{"compound": "amorphous gallium zinc oxide with an atomic Ga:Zn ratio of 1:5", "system": "O atom (bonded to 1 Ga and 2 Zn; 2.92 Å from the defect) at interstitial H (charge -1; as H on metal; nearest metals Zn at 1.6 Å, Zn at 1.7 Å, Ga at 3.3 Å, Zn at 3.4 Å and Zn at 3.5 Å)", "method": "LAK on r²SCAN geometries", "remark": "such values missed their lab check; a learned potential made the glass; usually not the lowest form at this charge; includes a lasting rearrangement of the glass", "¹⁷O quadrupole coupling constant (C_Q) [MHz]": 6.14}
{"compound": "amorphous multicomponent oxide with In, Ga and Zn cations in a mole ratio of 2:3:1", "system": "O atom (bonded to 1 In and 3 Ga at 1.87 to 2.29 Å), defect-free, quenched sample 4", "method": "r²SCAN with semicore states", "remark": "such values missed their lab check; a learned potential made the glass", "¹⁷O quadrupole coupling constant (C_Q) [MHz]": 2.14}
{"compound": "amorphous In-Ga-Zn oxide (In:Ga:Zn = 1:2:1)", "system": "O atom (bonded to 1 In, 2 Ga and 1 Zn; 3.21 Å from the defect) at an O vacancy (charge 0; the missing O was bonded to 1 In and 2 Ga; nearest metals Ga at 1.6 Å, Ga at 1.6 Å, In at 2.9 Å, Ga at 3.1 Å and Zn at 3.1 Å)", "method": "HSE06 on r²SCAN geometries", "remark": "such values missed their lab check; a learned potential made the glass", "¹⁷O quadrupole coupling constant (C_Q) [MHz]": 1.71}
{"compound": "a-Ga2O3", "system": "O atom (bonded to 3 Ga; 2.85 Å from the defect) at interstitial H (charge -1; as a hydroxyl; nearest metals Ga at 2.4 Å, Ga at 2.6 Å, Ga at 2.8 Å, Ga at 2.8 Å and Ga at 2.9 Å)", "method": "LAK on r²SCAN geometries", "remark": "such values missed their lab check; a learned potential made the glass; metals trap two of the electrons", "¹⁷O quadrupole coupling constant (C_Q) [MHz]": 5.25}
{"compound": "amorphous multicomponent oxide with In, Ga and Zn cations in a mole ratio of 3:1:1", "system": "O atom (bonded to 3 In and 1 Zn; 3.71 Å from the defect) at interstitial H (charge +1; as a hydroxyl; nearest metals In at 2.6 Å, Ga at 2.7 Å, In at 2.7 Å, In at 2.9 Å and In at 3.0 Å)", "method": "DFT-r2SCAN", "remark": "such values missed their lab check; a learned potential made the glass; the sign means little, as η is near 1", "¹⁷O quadrupole coupling constant (C_Q) [MHz]": 2.25, "asymmetry ηQ of the quadrupole coupling tensor": 0.92}
{"compound": "amorphous indium zinc oxide with an atomic In:Zn ratio of 1:3", "system": "O atom (bonded to 2 In and 2 Zn; 3.68 Å from the defect) at an O vacancy with one H 3.5 Å away (charge -1; as H on metal; the missing O was bonded to 1 In and 3 Zn; the metals nearest to the vacant site are Zn at 1.5 Å, Zn at 2.0 Å, Zn at 2.1 Å, In at 2.1 Å and In at 3.5 Å)", "method": "LAK on r²SCAN geometries", "remark": "such values missed their lab check; a learned potential made the glass; it may ionize in a larger cell; metals trap two of the electrons, and in HSE06 such forms are almost never as stable as charge +1; the sign means little, as η is near 1", "¹⁷O quadrupole coupling constant (C_Q) [MHz]": -1.82}
{"compound": "amorphous indium gallium oxide with an atomic In:Ga ratio of 1:5", "system": "O atom (bonded to 3 Ga; 3.05 Å from the defect) at interstitial H (charge -1; as a hydroxyl; nearest metals Ga at 2.3 Å, Ga at 2.6 Å, In at 2.7 Å, Ga at 2.8 Å and Ga at 3.1 Å)", "method": "DFT-r2SCAN", "remark": "such values missed their lab check; a learned potential made the glass; metals trap two of the electrons, and in HSE06 such forms are almost never as stable as charge +1", "¹⁷O quadrupole coupling constant (C_Q) [MHz]": 4.87, "asymmetry ηQ of the quadrupole coupling tensor": 0.36}
{"compound": "amorphous gallium zinc oxide with an atomic Ga:Zn ratio of 1:2", "system": "O atom (bonded to 1 Ga and 3 Zn at 1.87 to 2.06 Å) (the higher in coupling of 2 such), defect-free, quenched sample 6", "method": "LAK on r²SCAN geometries", "remark": "such values missed their lab check; a learned potential made the glass", "¹⁷O quadrupole coupling constant (C_Q) [MHz]": 3.02}
{"compound": "amorphous indium gallium oxide with an atomic In:Ga ratio of 3:1", "system": "O atom (bonded to 3 In; 3.06 Å from the defect) at interstitial H (charge -1; as a hydroxyl; nearest metals Ga at 2.3 Å, In at 2.6 Å, In at 2.8 Å, Ga at 3.0 Å and In at 3.3 Å)", "method": "LAK on r²SCAN geometries", "remark": "such values missed their lab check; a learned potential made the glass; the structure isn't a minimum in HSE06; it may ionize in a larger cell; metals trap two of the electrons, and in HSE06 such forms are almost never as stable as charge +1; includes a lasting rearrangement of the glass", "¹⁷O quadrupole coupling constant (C_Q) [MHz]": 3.28}
{"compound": "amorphous indium gallium oxide with an atomic In:Ga ratio of 1:2", "system": "O atom (bonded to 2 In and 2 Ga; 2.78 Å from the defect) at interstitial H (charge -1; as H on metal; nearest metals Ga at 1.8 Å, In at 2.0 Å, In at 2.7 Å, Ga at 3.2 Å and In at 3.4 Å)", "method": "LAK on r²SCAN geometries", "remark": "such values missed their lab check; a learned potential made the glass; usually not the lowest form at this charge", "¹⁷O quadrupole coupling constant (C_Q) [MHz]": -1.81}
{"compound": "amorphous multicomponent oxide with In, Ga and Zn cations in a mole ratio of 1:4:1", "system": "O atom (bonded to 2 In and 1 Ga; 3.85 Å from the defect) at interstitial H (charge +1; as a hydroxyl; nearest metals Ga at 2.4 Å, Zn at 2.5 Å, Ga at 3.1 Å, Ga at 3.2 Å and Ga at 3.3 Å)", "method": "LAK on r²SCAN geometries", "remark": "such values missed their lab check; a learned potential made the glass; includes a lasting rearrangement of the glass", "¹⁷O quadrupole coupling constant (C_Q) [MHz]": 4.71}
{"compound": "amorphous In-Ga-Zn oxide (In:Ga:Zn = 4:1:1)", "system": "O atom (bonded to 3 In and 1 Ga at 1.88 to 2.57 Å), defect-free, quenched sample 5", "method": "r²SCAN with semicore states", "remark": "such values missed their lab check; a learned potential made the glass", "¹⁷O quadrupole coupling constant (C_Q) [MHz]": -3.17}
{"compound": "amorphous indium gallium oxide with an atomic In:Ga ratio of 1:1", "system": "O atom (bonded to 3 Ga; 3.41 Å from the defect) at interstitial H (charge -1; as a hydroxyl; nearest metals Ga at 2.3 Å, Ga at 2.6 Å, In at 2.6 Å, Ga at 2.7 Å and In at 2.7 Å)", "method": "HSE06 on r²SCAN geometries", "remark": "such values missed their lab check; a learned potential made the glass; metals trap two of the electrons, and in HSE06 such forms are almost never as stable as charge +1; includes a lasting rearrangement of the glass", "¹⁷O quadrupole coupling constant (C_Q) [MHz]": 5.35}
{"compound": "amorphous multicomponent oxide with In, Ga and Zn cations in a mole ratio of 10:1:1", "system": "O atom (bonded to 4 In at 2.08 to 2.36 Å), defect-free, quenched sample 5", "method": "LAK on r²SCAN geometries", "remark": "such values missed their lab check; a learned potential made the glass", "¹⁷O quadrupole coupling constant (C_Q) [MHz]": 3.24}
{"compound": "amorphous indium gallium oxide with an atomic In:Ga ratio of 2:1", "system": "O atom (bonded to 4 In; 3.19 Å from the defect) at interstitial H (charge +1; as a hydroxyl; nearest metals In at 2.3 Å, Ga at 2.4 Å, Ga at 2.7 Å, In at 3.0 Å and In at 3.2 Å)", "method": "LAK on r²SCAN geometries", "remark": "such values missed their lab check; a learned potential made the glass", "¹⁷O quadrupole coupling constant (C_Q) [MHz]": -2.64}
{"compound": "amorphous multicomponent oxide with In, Ga and Zn cations in a mole ratio of 1:1:4", "system": "O atom (bonded to 1 In, 1 Ga and 2 Zn; 3.21 Å from the defect) at interstitial H (charge -1; as a hydroxyl; nearest metals Zn at 2.5 Å, Zn at 2.5 Å, In at 2.7 Å, Zn at 2.7 Å and Zn at 2.8 Å)", "method": "DFT-r2SCAN", "remark": "such values missed their lab check; a learned potential made the glass; metals trap two of the electrons, and in HSE06 such forms are almost never as stable as charge +1; includes a lasting rearrangement of the glass; the sign means little, as η is near 1", "¹⁷O quadrupole coupling constant (C_Q) [MHz]": 2.20, "asymmetry ηQ of the quadrupole coupling tensor": 0.95}